First-principles data

Ni2Cu2Al [I4/mmm] (+2% biaxial strain in the (001) plane, other dimensions held) was studied in r²SCAN (remark: without LO-TO splitting), where its highest-frequency Γ mode without LO–TO splitting equals 314 cm-1.
Ba2La2O2S3 [C2/m] (on the lattice of Sr2La2O2S3) was studied in r²SCAN (remark: without LO-TO splitting), where its highest-frequency Γ mode without LO–TO splitting equals 518 cm-1.
AgCuIn2Bi2 [F222, No. 22] was studied in PET-MAD-S 1.6 (machine-learned potential) (remark: without LO-TO splitting), where its highest-frequency Γ mode without LO–TO splitting equals 133 cm-1.
Within MACE-MPA-0 (machine-learned potential), Cd2SnSiAs4 [I-42m] (+3.6% uniaxial strain along [100]) (remark: without LO-TO splitting) is found to have a highest-frequency Γ mode without LO–TO splitting of 321 cm-1.
Ba2LaZrO6 [C2/m, No. 12] was studied in HSE (remark: without LO-TO splitting), where its highest-frequency Γ mode without LO–TO splitting equals 675 cm-1.
Within r²SCAN, GaAl3N4 [Amm2, No. 38] (under biaxial strain of -1.5% in the (001) plane) (remark: without LO-TO splitting) is found to have a highest-frequency Γ mode without LO–TO splitting of 754 cm-1.
Within rVV10, Bi3InS6 [R3m, No. 160] (under biaxial strain of +4.5% in the (0001) plane) (remark: without LO-TO splitting) is found to have a highest-frequency Γ mode without LO–TO splitting of 231 cm-1.
Within PET-MAD-S 1.6 (machine-learned potential), Ca3AuN [Pm-3m] (remark: without LO-TO splitting) is found to have a highest-frequency Γ mode without LO–TO splitting of 340 cm-1.
RbPBr6 [C2/m, No. 12] (under biaxial strain of +3% in the (001) plane) was studied in HSE (remark: without LO-TO splitting), where its highest-frequency Γ mode without LO–TO splitting equals 370 cm-1.
Within MACE-MPA-0 (machine-learned potential), LuScAs2O8 [I-4m2, No. 119] (remark: without LO-TO splitting) is found to have a highest-frequency Γ mode without LO–TO splitting of 867 cm-1.
Sc3RhIn2 [P4/mmm, No. 123] was studied in GGA-PBEsol (remark: without LO-TO splitting), where its highest-frequency Γ mode without LO–TO splitting equals 259 cm-1.
Hg5Se4Te [R3m, No. 160] (-2.4% strain applied along the [0001] axis) was studied in GGA-PBEsol (remark: without LO-TO splitting), where its highest-frequency Γ mode without LO–TO splitting equals 176 cm-1.